Relaxed structures from a DFT study of these cases:
- (1,3-cyclohexadiene)(p-cymene)ruthenium adsorbed on wurtzite CoO(0001) with 5.7 bridging OH per nm² (a model of cobalt's native oxide)
- the reaction O-H* + Ru(cymene)(chd) → O-Ru(cymene)(chd·H)* (Ru(cymene)(chd) = (1,3-cyclohexadiene)(p-cymene)ruthenium) on wurtzite CoO(0001) with 5.7 bridging OH per nm² (a model of cobalt's native oxide)
- the reaction Ru(cymene)(chd) → C16H21Ru* + H* (by C-H scission, and then H2O leaves to the gas, taking the surface's OH with it; Ru(cymene)(chd) = (1,3-cyclohexadiene)(p-cymene)ruthenium) on wurtzite CoO(0001) with 5.7 bridging OH per nm² (a model of cobalt's native oxide)
- the reaction O-H* + Ru(cymene)(chd) → O-Ru(chd)(cymene·H)* (Ru(cymene)(chd) = (1,3-cyclohexadiene)(p-cymene)ruthenium) on wurtzite CoO(0001) with 5.7 bridging OH per nm² (a model of cobalt's native oxide)
- the reaction Ru(cymene)(chd) → Ru(cymene)* + chd (Ru(cymene)(chd) = (1,3-cyclohexadiene)(p-cymene)ruthenium) on wurtzite CoO(0001) with 5.7 bridging OH per nm² (a model of cobalt's native oxide)

They can include metastable forms and reference structures, such as a clean host or a free molecule. Learned potentials proposed many of the starting structures, and made any amorphous part.

A slab (C16Co48H38O56Ru), relaxed in r2SCAN+rVV10 with the first 40 atoms held:
159
Lattice="12.7368 0 0 -6.3684 11.0304 0 0 0 32.5" pbc="T T F"
H 1.754 0.906 6.001
H 8.122 0.905 6.001
H 0.161 3.662 6
H 6.529 3.664 6.001
H -1.429 6.42 6.001
H 4.937 6.42 6.001
H -3.023 9.176 6.001
H 3.343 9.178 6.001
O 1.616 0.842 6.953
O 7.983 0.842 6.953
O 4.662 0.851 7.036
O 11.029 0.853 7.035
O 0.023 3.598 6.952
O 3.07 3.609 7.035
O 6.391 3.6 6.953
O 9.437 3.61 7.036
O -1.568 6.356 6.953
O 1.477 6.366 7.036
O 4.799 6.357 6.953
O 7.845 6.368 7.035
O -3.161 9.113 6.953
O -0.115 9.124 7.035
O 3.206 9.114 6.953
O 6.253 9.126 7.036
Co -0.131 1.685 7.573
Co 6.238 1.686 7.574
Co -1.722 4.443 7.574
Co 4.645 4.444 7.574
Co -3.314 7.199 7.574
Co 3.053 7.201 7.574
Co -4.906 9.958 7.574
Co 1.46 9.959 7.574
Co 3.228 1.888 7.74
Co 9.595 1.89 7.74
Co 1.635 4.645 7.739
Co 8.002 4.647 7.74
Co 0.044 7.403 7.741
Co 6.411 7.405 7.74
Co -1.55 10.16 7.74
Co 4.818 10.162 7.739
O 6.379 1.788 9.503
O -0.077 1.892 9.517
O 4.764 4.545 9.513
O -1.664 4.651 9.51
O 3.164 7.302 9.515
O -3.267 7.402 9.507
O 1.55 10.041 9.522
O -4.857 10.164 9.518
O 3.246 1.795 9.705
O 9.557 1.919 9.703
O 1.653 4.561 9.704
O 7.963 4.678 9.7
O 0.066 7.332 9.708
O 6.352 7.442 9.703
O -1.532 10.058 9.693
O 4.759 10.192 9.707
Co 7.971 0.858 10.128
Co 1.521 0.981 10.135
Co 6.371 3.632 10.121
Co -0.067 3.74 10.139
Co 4.764 6.393 10.137
Co -1.655 6.504 10.119
Co 3.162 9.147 10.141
Co -3.245 9.248 10.132
Co 4.856 0.865 10.357
Co 11.134 1.006 10.407
Co 3.243 3.642 10.376
Co 9.547 3.766 10.393
Co 1.643 6.402 10.396
Co 7.939 6.526 10.383
Co 6.344 9.285 10.4
Co 0.032 9.159 10.452
O 8.1 0.663 12.031
O 6.466 3.441 12.023
O 4.84 6.193 12.042
O -1.738 6.578 12.028
O 3.24 8.947 12.047
O -3.336 9.299 12.034
O 1.449 1.067 12.07
O -0.144 3.83 12.056
O 4.981 0.787 12.321
O 11.116 1.075 12.413
O 3.31 3.557 12.381
O 9.505 3.831 12.39
O 1.7 6.316 12.395
O 7.872 6.584 12.376
O 6.287 9.349 12.408
O 0.048 9.095 12.451
Co 3.238 1.634 12.723
Co 6.62 1.683 12.803
Co 4.996 4.447 12.834
Co -1.616 4.823 12.846
Co -3.228 7.537 12.829
Co -4.796 10.294 12.787
Co 9.398 1.917 12.878
Co -0.005 2.069 12.874
Co 1.585 4.42 12.866
Co 7.79 4.676 12.86
Co -0.036 7.19 12.885
Co 3.37 7.202 12.861
Co 6.169 7.429 12.878
Co 1.752 9.943 12.859
Co 4.569 10.19 12.882
Co -1.718 9.971 13.115
O 2.998 0.081 13.987
O -0.647 5.862 14.247
O 7.956 2.008 14.253
O 0.943 3.157 14.262
O 6.368 4.734 14.256
O 4.748 7.497 14.277
O -2.246 8.415 14.278
O 3.147 10.244 14.274
H 7.781 2.795 14.785
H 3.613 3.153 14.817
H -0.057 5.354 14.815
H 6.237 5.485 14.847
H -1.658 7.832 14.773
H 4.614 8.273 14.835
H 2.934 0.241 14.947
H 1.514 2.742 14.92
H 3.017 11 14.858
H 5.108 1.188 15.032
H 0.332 10.701 15.287
H 0.83 0.959 15.579
H -4.806 9.633 15.558
C 3.996 2.883 15.798
C 4.865 1.762 15.918
H 2.106 4.799 15.922
H -1.11 9.923 15.983
C -0.09 10.253 16.195
H 0.518 9.375 16.424
C 1.302 0.55 16.473
H 3.473 5.775 16.454
C -5.061 10.058 16.534
H 8.089 1.254 16.66
C 2.833 4.929 16.727
H 6.66 9.711 16.767
C 3.658 3.692 16.904
H -3.179 9.166 17.116
C 5.378 1.383 17.17
C 6.321 0.215 17.35
Ru 3.124 1.495 17.32
C 7.748 0.735 17.56
H 2.296 5.185 17.641
C -4.069 9.586 17.596
C 1.048 1.262 17.691
H 0.395 2.124 17.77
H 2.06 10.934 17.754
C 4.128 3.277 18.174
H -4.498 8.782 18.21
C 4.97 2.142 18.304
H -0.362 10.726 18.263
H 7.805 1.429 18.4
C -3.656 10.749 18.472
C 1.794 0.769 18.802
H 3.837 3.831 19.059
H -2.923 10.505 19.239
H 5.292 1.829 19.291
H 1.76 1.254 19.771

A slab (C16Co48H38O56Ru), relaxed in r2SCAN+rVV10 with the first 40 atoms held:
159
Lattice="12.7368 0 0 -6.3684 11.0304 0 0 0 32.5" pbc="T T F"
H 1.754 0.906 6.001
H 8.122 0.905 6.001
H 0.161 3.662 6
H 6.529 3.664 6.001
H -1.429 6.42 6.001
H 4.937 6.42 6.001
H -3.023 9.176 6.001
H 3.343 9.178 6.001
O 1.616 0.842 6.953
O 7.983 0.842 6.953
O 4.662 0.851 7.036
O 11.029 0.853 7.035
O 0.023 3.598 6.952
O 3.07 3.609 7.035
O 6.391 3.6 6.953
O 9.437 3.61 7.036
O -1.568 6.356 6.953
O 1.477 6.366 7.036
O 4.799 6.357 6.953
O 7.845 6.368 7.035
O -3.161 9.113 6.953
O -0.115 9.124 7.035
O 3.206 9.114 6.953
O 6.253 9.126 7.036
Co -0.131 1.685 7.573
Co 6.238 1.686 7.574
Co -1.722 4.443 7.574
Co 4.645 4.444 7.574
Co -3.314 7.199 7.574
Co 3.053 7.201 7.574
Co -4.906 9.958 7.574
Co 1.46 9.959 7.574
Co 3.228 1.888 7.74
Co 9.595 1.89 7.74
Co 1.635 4.645 7.739
Co 8.002 4.647 7.74
Co 0.044 7.403 7.741
Co 6.411 7.405 7.74
Co -1.55 10.16 7.74
Co 4.818 10.162 7.739
O 6.328 1.776 9.522
O -0.075 1.889 9.515
O 4.774 4.544 9.509
O -1.671 4.651 9.515
O 3.171 7.299 9.515
O -3.267 7.409 9.508
O 1.574 10.057 9.515
O -4.861 10.155 9.507
O 3.252 1.8 9.695
O 9.532 1.921 9.704
O 1.661 4.557 9.704
O 7.954 4.677 9.704
O 0.068 7.321 9.702
O 6.363 7.432 9.703
O -1.526 10.092 9.708
O 4.761 10.192 9.702
Co 7.935 0.874 10.137
Co 1.544 0.973 10.115
Co 6.366 3.622 10.141
Co -0.063 3.743 10.117
Co 4.773 6.385 10.138
Co -1.659 6.507 10.115
Co 3.171 9.144 10.142
Co -3.246 9.261 10.117
Co 11.119 1.009 10.381
Co 3.258 3.629 10.389
Co 9.534 3.767 10.398
Co 1.651 6.397 10.388
Co 7.947 6.524 10.397
Co 0.051 9.161 10.398
Co 6.347 9.279 10.388
Co 4.812 0.891 10.451
O 8.008 0.677 12.042
O 1.472 1.021 12.019
O 6.478 3.432 12.045
O -0.136 3.835 12.048
O 4.868 6.192 12.043
O -1.734 6.618 12.026
O 3.254 8.944 12.048
O -3.327 9.336 12.026
O 4.822 0.831 12.449
O 11.062 1.075 12.385
O 3.352 3.56 12.361
O 9.508 3.833 12.402
O 1.714 6.323 12.392
O 7.911 6.586 12.398
O 0.112 9.079 12.397
O 6.29 9.34 12.384
Co -0.007 2.016 12.704
Co 1.618 4.417 12.804
Co -1.608 4.841 12.8
Co -3.207 7.581 12.843
Co -4.807 10.296 12.831
Co 6.524 1.679 12.862
Co 9.341 1.913 12.871
Co 5.001 4.441 12.854
Co 7.793 4.672 12.887
Co -0.008 7.183 12.879
Co 3.396 7.198 12.859
Co 6.194 7.429 12.871
Co -1.625 9.952 12.878
Co 1.784 9.963 12.858
Co 4.582 10.187 12.868
Co 3.06 1.71 13.121
O 1.337 2.814 14.011
O -0.692 5.899 14.213
O -2.239 8.626 14.245
O 2.551 0.157 14.281
O 7.926 1.973 14.266
O 6.366 4.76 14.278
O 4.773 7.499 14.274
O 3.165 10.282 14.269
H -1.191 2.4 14.686
H 9.382 0.029 14.82
H 6.206 5.535 14.829
H -1.648 8.124 14.816
H 4.631 8.262 14.845
H -3.224 10.61 14.776
H 7.804 2.719 14.864
H 1.145 2.914 14.959
H -0.245 5.48 14.964
H 1.921 5.503 15.087
H -2.398 4.469 15.314
H 0.487 0.614 15.554
H 3.114 3.58 15.567
C -1.413 2.6 15.73
H -3.246 6.358 15.93
H 5.389 10.719 15.909
C -2.12 3.766 16.091
C 2.162 5.447 16.159
C 12.467 0.416 16.318
H 2.827 6.3 16.349
C 2.854 4.12 16.481
C 11.74 1.663 16.718
H 7.732 4.645 16.673
H 0.315 6.49 16.756
H 3.803 4.299 17.005
C 0.885 5.587 16.971
C -2.967 6.499 16.978
H -1.907 6.754 17.009
H -6.139 10.988 17.173
Ru -0.188 3.688 17.263
C 1.957 3.27 17.37
C 10.311 4.059 17.438
H -3.541 7.35 17.35
H 2.244 2.223 17.45
C 7.991 4.879 17.71
C 9.475 5.257 17.815
H 7.357 5.709 18.033
C 11.417 1.935 18.066
H 7.755 4.007 18.321
C 0.88 5.17 18.343
C 10.761 3.139 18.425
C 1.457 3.887 18.566
H 11.749 1.251 18.838
H -3.039 5.489 18.863
H 0.387 5.72 19.137
H 1.425 3.409 19.539
H 10.572 3.354 19.471

A slab (C16Co48H38O56Ru), relaxed in r2SCAN+rVV10 with the first 40 atoms held:
159
Lattice="12.7368 0 0 -6.3684 11.0304 0 0 0 32.5" pbc="T T F"
H 1.754 0.906 6.001
H 8.122 0.905 6.001
H 0.161 3.662 6
H 6.529 3.664 6.001
H -1.429 6.42 6.001
H 4.937 6.42 6.001
H -3.023 9.176 6.001
H 3.343 9.178 6.001
O 1.616 0.842 6.953
O 7.983 0.842 6.953
O 4.662 0.851 7.036
O 11.029 0.853 7.035
O 0.023 3.598 6.952
O 3.07 3.609 7.035
O 6.391 3.6 6.953
O 9.437 3.61 7.036
O -1.568 6.356 6.953
O 1.477 6.366 7.036
O 4.799 6.357 6.953
O 7.845 6.368 7.035
O -3.161 9.113 6.953
O -0.115 9.124 7.035
O 3.206 9.114 6.953
O 6.253 9.126 7.036
Co -0.131 1.685 7.573
Co 6.238 1.686 7.574
Co -1.722 4.443 7.574
Co 4.645 4.444 7.574
Co -3.314 7.199 7.574
Co 3.053 7.201 7.574
Co -4.906 9.958 7.574
Co 1.46 9.959 7.574
Co 3.228 1.888 7.74
Co 9.595 1.89 7.74
Co 1.635 4.645 7.739
Co 8.002 4.647 7.74
Co 0.044 7.403 7.741
Co 6.411 7.405 7.74
Co -1.55 10.16 7.74
Co 4.818 10.162 7.739
O -0.041 1.835 9.512
O 6.309 1.836 9.514
O -1.64 4.6 9.514
O 4.724 4.592 9.517
O -3.238 7.35 9.518
O 3.135 7.349 9.517
O -4.826 10.104 9.518
O 1.54 10.097 9.514
O 3.213 1.865 9.702
O 9.579 1.862 9.7
O 1.629 4.624 9.7
O 7.985 4.624 9.7
O 0.029 7.38 9.703
O 6.396 7.377 9.703
O -1.564 10.135 9.705
O 4.804 10.13 9.7
Co 1.566 0.923 10.127
Co 7.92 0.921 10.101
Co -0.027 3.689 10.108
Co 6.333 3.684 10.126
Co -1.626 6.449 10.128
Co 4.743 6.44 10.128
Co -3.216 9.198 10.131
Co 3.15 9.197 10.131
Co 4.784 0.94 10.412
Co 11.162 0.939 10.388
Co 3.198 3.698 10.414
Co 9.564 3.704 10.394
Co 1.604 6.459 10.408
Co 7.97 6.457 10.412
Co 0.011 9.213 10.416
Co 6.38 9.211 10.409
O 7.874 0.827 12.017
O -0.039 3.625 12.029
O 6.327 3.61 12.046
O 1.564 0.854 12.051
O -1.636 6.391 12.051
O 4.733 6.366 12.05
O -3.23 9.123 12.054
O 3.132 9.13 12.052
O 4.759 0.907 12.392
O 11.156 0.913 12.364
O 3.178 3.664 12.395
O 9.555 3.675 12.37
O 1.581 6.427 12.388
O 7.951 6.422 12.394
O -0.011 9.18 12.398
O 6.362 9.18 12.391
Co 0.057 1.848 12.72
Co -1.539 4.61 12.727
Co 6.401 1.831 12.757
Co 4.824 4.589 12.754
Co -3.147 7.351 12.77
Co 3.226 7.351 12.751
Co -4.731 10.107 12.755
Co 1.628 10.107 12.777
Co 9.396 1.75 12.942
Co 1.453 4.534 13.028
Co 7.826 4.528 13.033
Co -0.135 7.294 13.05
Co 6.227 7.286 13.042
Co -1.734 10.045 13.042
Co 4.64 10.045 13.024
Co 3.048 1.775 13.054
O 1.385 2.647 14.1
O 7.773 2.632 14.056
O -0.194 5.391 14.104
O 6.183 5.391 14.108
O 4.583 8.144 14.098
O -1.785 8.154 14.117
O -3.378 10.907 14.114
O 3.011 10.926 14.063
H 10.007 3.26 14.851
H 9.324 0.064 15.013
H 7.821 2.46 15.004
H 1.189 2.669 15.04
H 4.447 8.096 15.047
H 11.436 1.256 15.051
H -0.322 5.309 15.053
H 6.04 5.319 15.055
H -1.886 8.14 15.071
H -3.486 10.846 15.066
H 6.989 0.414 15.321
H 6.482 10.576 15.325
C 10.427 2.993 15.816
C 11.238 1.852 15.934
H 8.45 4.797 15.993
H 1.845 9.602 15.958
H 5.024 10.007 16.147
C 6.082 10.237 16.288
C 6.932 0.27 16.406
H 1.68 1.136 16.474
H -2.965 5.854 16.466
H 6.612 9.316 16.541
H 5.872 0.074 16.626
H 6.839 2.44 16.803
C 9.192 4.977 16.775
C 1.445 10.121 16.835
C 10.082 3.784 16.945
C 7.373 1.541 17.112
C 11.758 1.467 17.206
C -0.088 0.257 17.374
C 1.382 0.692 17.429
Ru 9.547 1.66 17.405
H 0.854 9.375 17.384
H -4.339 10.862 17.617
H 8.673 5.223 17.703
C 2.575 10.611 17.727
H 3.369 9.887 17.904
H 1.559 1.429 18.215
C 10.631 3.422 18.203
C -1.261 2.293 18.323
H 6.023 10.839 18.342
C 7.734 1.493 18.498
C 8.607 0.42 18.838
H 10.378 4.003 19.082
H 7.465 2.258 19.218
H -0.878 2.011 19.298
H 9.034 0.326 19.83

A slab (C16Co48H38O56Ru), relaxed in r2SCAN+rVV10 with the first 40 atoms held:
159
Lattice="12.7368 0 0 -6.3684 11.0304 0 0 0 32.5" pbc="T T F"
H 1.754 0.906 6.001
H 8.122 0.905 6.001
H 0.161 3.662 6
H 6.529 3.664 6.001
H -1.429 6.42 6.001
H 4.937 6.42 6.001
H -3.023 9.176 6.001
H 3.343 9.178 6.001
O 1.616 0.842 6.953
O 7.983 0.842 6.953
O 4.662 0.851 7.036
O 11.029 0.853 7.035
O 0.023 3.598 6.952
O 3.07 3.609 7.035
O 6.391 3.6 6.953
O 9.437 3.61 7.036
O -1.568 6.356 6.953
O 1.477 6.366 7.036
O 4.799 6.357 6.953
O 7.845 6.368 7.035
O -3.161 9.113 6.953
O -0.115 9.124 7.035
O 3.206 9.114 6.953
O 6.253 9.126 7.036
Co -0.131 1.685 7.573
Co 6.238 1.686 7.574
Co -1.722 4.443 7.574
Co 4.645 4.444 7.574
Co -3.314 7.199 7.574
Co 3.053 7.201 7.574
Co -4.906 9.958 7.574
Co 1.46 9.959 7.574
Co 3.228 1.888 7.74
Co 9.595 1.89 7.74
Co 1.635 4.645 7.739
Co 8.002 4.647 7.74
Co 0.044 7.403 7.741
Co 6.411 7.405 7.74
Co -1.55 10.16 7.74
Co 4.818 10.162 7.739
O 6.345 1.788 9.512
O -0.099 1.881 9.52
O 4.756 4.539 9.517
O -1.671 4.657 9.514
O 3.161 7.307 9.515
O -3.26 7.418 9.514
O 1.557 10.062 9.508
O -4.845 10.184 9.506
O 3.249 1.799 9.704
O 9.567 1.909 9.708
O 1.649 4.545 9.703
O 7.963 4.675 9.704
O 0.056 7.307 9.704
O 6.366 7.434 9.7
O -1.532 10.074 9.704
O 4.77 10.195 9.693
Co 7.958 0.882 10.114
Co 1.518 0.996 10.136
Co 6.367 3.633 10.124
Co -0.077 3.728 10.135
Co 4.769 6.391 10.113
Co -1.667 6.5 10.148
Co 3.175 9.171 10.119
Co -3.255 9.265 10.14
Co 4.832 0.879 10.397
Co 3.235 3.631 10.397
Co 9.548 3.755 10.396
Co 1.644 6.384 10.382
Co 7.954 6.524 10.387
Co 0.05 9.147 10.389
Co 6.359 9.297 10.378
Co 11.132 0.983 10.454
O 8.02 0.698 12.015
O 6.465 3.444 12.031
O 4.869 6.215 12.032
O 3.22 9.01 12.013
O 1.449 1.111 12.051
O -0.162 3.819 12.052
O -1.762 6.596 12.068
O -3.338 9.369 12.056
O 6.341 9.361 12.346
O 4.907 0.792 12.397
O 11.094 0.98 12.449
O 3.322 3.546 12.399
O 9.51 3.8 12.395
O 1.708 6.275 12.384
O 7.925 6.576 12.392
O 0.103 9.04 12.386
Co 3.355 7.242 12.698
Co 4.995 4.454 12.812
Co -1.623 4.811 12.85
Co 6.223 7.447 12.805
Co 1.744 9.988 12.842
Co -4.816 10.36 12.838
Co 3.179 1.647 12.887
Co 6.57 1.699 12.854
Co 9.39 1.869 12.868
Co -0.058 2.035 12.855
Co 1.571 4.371 12.884
Co 7.809 4.663 12.866
Co -0.017 7.142 12.873
Co -3.218 7.599 12.864
Co -1.604 9.922 12.879
Co 4.593 10.056 13.108
O 4.706 8.01 14.014
O 2.54 0.349 14.248
O 0.918 3.089 14.247
O 6.369 4.755 14.245
O -0.628 5.839 14.24
O 7.951 1.998 14.266
O -2.26 8.653 14.261
O 3.011 10.397 14.289
H 3.658 5.27 14.685
H 9.175 0.184 14.762
H 7.831 2.772 14.828
H -0.028 5.345 14.813
H -3.25 10.854 14.813
H 1.488 2.611 14.859
H 6.253 5.461 14.893
H -1.688 8.188 14.879
H 4.62 7.846 14.967
H 2.212 7.248 15.112
H 0.523 8.661 15.42
H 6.691 8.213 15.6
H 5.066 3.45 15.685
C 3.197 5.4 15.661
C 2.355 6.523 15.906
H 3.663 2.424 16.027
H 1.878 9.363 16.295
C 4.286 3.237 16.419
H 7.349 6.153 16.444
C 0.86 8.989 16.411
H -0.926 6.835 16.528
H 4.616 9.205 16.544
C 3.446 4.449 16.68
C 6.573 8.177 16.688
H 0.215 9.819 16.708
C 5.112 8.387 17.065
H 7.169 9.013 17.078
C 1.737 6.729 17.158
C 7.077 6.843 17.25
H 4.755 2.88 17.336
Ru 4.001 6.518 17.407
C 0.768 7.857 17.425
C -0.66 7.296 17.483
H -1.376 8.094 17.694
H 7.999 6.986 17.831
C 2.876 4.679 17.956
C 6.014 6.205 18.122
C 2.074 5.824 18.201
H -0.761 6.534 18.258
C 4.743 8.211 18.439
H 1.014 8.261 18.415
H 6.253 5.201 18.472
H 3.107 3.999 18.768
C 5.261 7.022 19.03
H 4.065 8.867 18.975
H 1.677 5.993 19.196
H 4.99 6.722 20.037

A slab (C16Co48H38O56Ru), relaxed in r2SCAN+rVV10 with the first 40 atoms held:
159
Lattice="12.7368 0 0 -6.3684 11.0304 0 0 0 32.5" pbc="T T F"
H 1.754 0.906 6.001
H 8.122 0.905 6.001
H 0.161 3.662 6
H 6.529 3.664 6.001
H -1.429 6.42 6.001
H 4.937 6.42 6.001
H -3.023 9.176 6.001
H 3.343 9.178 6.001
O 1.616 0.842 6.953
O 7.983 0.842 6.953
O 4.662 0.851 7.036
O 11.029 0.853 7.035
O 0.023 3.598 6.952
O 3.07 3.609 7.035
O 6.391 3.6 6.953
O 9.437 3.61 7.036
O -1.568 6.356 6.953
O 1.477 6.366 7.036
O 4.799 6.357 6.953
O 7.845 6.368 7.035
O -3.161 9.113 6.953
O -0.115 9.124 7.035
O 3.206 9.114 6.953
O 6.253 9.126 7.036
Co -0.131 1.685 7.573
Co 6.238 1.686 7.574
Co -1.722 4.443 7.574
Co 4.645 4.444 7.574
Co -3.314 7.199 7.574
Co 3.053 7.201 7.574
Co -4.906 9.958 7.574
Co 1.46 9.959 7.574
Co 3.228 1.888 7.74
Co 9.595 1.89 7.74
Co 1.635 4.645 7.739
Co 8.002 4.647 7.74
Co 0.044 7.403 7.741
Co 6.411 7.405 7.74
Co -1.55 10.16 7.74
Co 4.818 10.162 7.739
O 6.328 1.769 9.522
O -0.083 1.891 9.517
O 4.786 4.546 9.504
O -1.669 4.648 9.518
O 3.171 7.303 9.513
O -3.255 7.407 9.51
O 1.571 10.059 9.516
O -4.858 10.16 9.506
O 3.246 1.788 9.693
O 9.534 1.918 9.707
O 1.655 4.554 9.704
O 7.964 4.676 9.703
O 0.062 7.319 9.705
O 6.372 7.436 9.699
O -1.526 10.089 9.707
O 4.759 10.2 9.702
Co 7.938 0.874 10.144
Co 1.531 0.977 10.127
Co 6.377 3.616 10.129
Co -0.069 3.739 10.136
Co 4.779 6.39 10.119
Co -1.658 6.497 10.137
Co 3.172 9.151 10.137
Co -3.246 9.26 10.117
Co 11.12 1.013 10.401
Co 3.263 3.625 10.36
Co 9.541 3.763 10.407
Co 1.651 6.399 10.379
Co 7.955 6.523 10.392
Co 0.05 9.16 10.397
Co 6.347 9.285 10.38
Co 4.809 0.887 10.45
O 1.444 1.029 12.029
O 6.504 3.42 12.032
O 4.877 6.2 12.021
O 3.249 8.953 12.042
O -3.33 9.333 12.026
O 8.015 0.674 12.051
O -0.137 3.826 12.069
O -1.735 6.588 12.053
O 3.386 3.552 12.325
O 4.823 0.822 12.45
O 11.063 1.079 12.411
O 9.518 3.83 12.411
O 1.722 6.319 12.385
O 7.913 6.587 12.39
O 0.108 9.07 12.397
O 6.279 9.343 12.373
Co 1.645 4.4 12.74
Co -0.016 2.022 12.783
Co 5.027 4.444 12.803
Co 3.408 7.206 12.831
Co -3.207 7.578 12.844
Co -4.82 10.295 12.822
Co 6.526 1.669 12.86
Co 9.343 1.915 12.889
Co 7.804 4.672 12.877
Co -1.602 4.823 12.868
Co -0.008 7.173 12.871
Co 6.201 7.436 12.856
Co -1.629 9.947 12.882
Co 1.777 9.958 12.863
Co 4.577 10.19 12.878
Co 3.057 1.702 13.108
O 1.402 2.846 13.996
O -2.239 8.62 14.246
O 2.525 0.143 14.272
O 7.917 1.975 14.279
O 6.362 4.768 14.258
O -0.647 5.895 14.252
O 4.781 7.491 14.256
O 3.156 10.258 14.277
H 9.393 0 14.84
H 6.192 5.563 14.778
H -1.648 8.115 14.816
H 4.65 8.245 14.842
H -3.255 10.59 14.767
H 7.785 2.737 14.855
H -0.105 5.455 14.923
H 2.013 6.049 14.875
H 1.384 2.979 14.963
H -1.073 3.31 15.03
H 3.506 4.091 15.034
H 5.041 2.529 15.258
H 0.011 1.291 15.423
H 3.589 1.703 15.878
C 3.213 4.606 15.942
C 2.355 5.714 15.85
C 4.6 2.03 16.13
C -1.186 2.997 16.078
H 0.297 7.446 16.07
H 10.478 2.796 16.216
H 5.21 1.145 16.326
C -0.345 1.747 16.351
H 6.382 4.046 16.726
H 1.587 8.488 16.67
H -1.278 5.072 16.819
H 11.789 0.98 16.856
C 1.005 7.587 16.889
C -0.748 4.135 16.982
C 1.909 6.4 17.014
C 0.836 2.105 17.244
C 3.664 4.131 17.204
H 1.632 1.364 17.269
C 4.613 2.961 17.337
Ru 1.426 4.223 17.257
C 6.036 3.476 17.592
H 6.72 2.638 17.743
H 0.442 7.758 17.808
H 4.29 2.39 18.217
C -0.366 3.858 18.335
C 2.393 5.959 18.27
C 3.254 4.841 18.362
C 0.528 2.758 18.483
H 6.082 4.12 18.472
H -0.625 4.497 19.173
H 2.06 6.459 19.172
H 3.577 4.491 19.336
H 0.977 2.512 19.439

A slab (Co48H16O56), relaxed in r2SCAN+rVV10 with the first 40 atoms held:
120
Lattice="12.7368 0 0 -6.3684 11.0304 0 0 0 32.5" pbc="T T F"
H 1.754 0.906 6.001
H 8.122 0.905 6.001
H 0.161 3.662 6
H 6.529 3.664 6.001
H -1.429 6.42 6.001
H 4.937 6.42 6.001
H -3.023 9.176 6.001
H 3.343 9.177 6.001
O 1.616 0.841 6.953
O 7.983 0.842 6.953
O 4.662 0.851 7.036
O 11.029 0.853 7.035
O 0.023 3.599 6.952
O 3.07 3.609 7.035
O 6.391 3.6 6.953
O 9.437 3.61 7.036
O -1.568 6.356 6.953
O 1.477 6.366 7.036
O 4.799 6.357 6.953
O 7.845 6.368 7.035
O -3.161 9.113 6.953
O -0.115 9.124 7.035
O 3.206 9.114 6.953
O 6.253 9.125 7.036
Co -0.131 1.685 7.573
Co 6.237 1.686 7.574
Co -1.722 4.443 7.574
Co 4.645 4.444 7.574
Co -3.314 7.199 7.574
Co 3.053 7.201 7.574
Co -4.906 9.958 7.574
Co 1.461 9.959 7.574
Co 3.227 1.888 7.74
Co 9.595 1.89 7.74
Co 1.635 4.645 7.739
Co 8.002 4.647 7.74
Co 0.044 7.403 7.741
Co 6.411 7.405 7.739
Co -1.549 10.16 7.74
Co 4.818 10.162 7.739
O 6.339 1.802 9.508
O -0.092 1.893 9.511
O -1.693 4.639 9.518
O 4.747 4.568 9.519
O 3.157 7.313 9.525
O -3.266 7.414 9.512
O 1.56 10.07 9.514
O -4.837 10.191 9.501
O 3.249 1.815 9.702
O 9.559 1.904 9.701
O 1.646 4.557 9.704
O 7.976 4.659 9.708
O 0.05 7.305 9.705
O 6.363 7.419 9.703
O -1.53 10.072 9.701
O 4.765 10.187 9.693
Co 7.951 0.899 10.124
Co 1.52 1.006 10.127
Co -0.082 3.738 10.128
Co 6.357 3.65 10.114
Co -1.673 6.484 10.134
Co 3.168 9.169 10.134
Co -3.253 9.261 10.132
Co 4.757 6.404 10.155
Co 6.368 9.29 10.345
Co 4.83 0.883 10.383
Co 11.132 0.993 10.428
Co 3.234 3.647 10.398
Co 9.543 3.726 10.442
Co 1.639 6.392 10.392
Co 7.955 6.506 10.386
Co 0.052 9.147 10.386
O 7.964 0.733 12.02
O 1.447 1.12 12.04
O 6.396 3.482 12.021
O -0.161 3.842 12.043
O 3.222 9.041 12.049
O -3.345 9.352 12.047
O 4.83 6.275 12.09
O -1.775 6.566 12.051
O 6.374 9.352 12.317
O 4.872 0.777 12.375
O 11.117 0.998 12.397
O 3.316 3.574 12.4
O 9.502 3.712 12.437
O 1.707 6.296 12.401
O 7.917 6.542 12.39
O 0.096 9.024 12.388
Co 6.501 1.735 12.843
Co -0.061 2.054 12.832
Co -1.657 4.78 12.845
Co 3.325 7.284 12.788
Co 6.243 7.461 12.802
Co -3.225 7.575 12.842
Co 1.711 10.021 12.774
Co -4.797 10.372 12.824
Co 3.172 1.667 12.872
Co 1.566 4.39 12.874
Co 4.967 4.503 12.864
Co 7.808 4.61 12.859
Co -0.042 7.124 12.87
Co -1.616 9.91 12.867
Co 4.654 10.101 13.012
Co 9.362 1.759 13.09
O 4.738 8.093 14.07
O 3.052 10.808 14.094
O 2.533 0.37 14.235
O 0.923 3.097 14.234
O -0.675 5.832 14.238
O -2.252 8.616 14.239
O 7.772 2.125 14.284
O 6.376 4.778 14.265
H 1.503 2.595 14.816
H 7.577 2.931 14.778
H -0.092 5.333 14.82
H -1.667 8.122 14.824
H -3.25 10.905 14.818
H 6.344 5.522 14.874
H 4.711 8.079 15.029
H 2.878 10.9 15.033
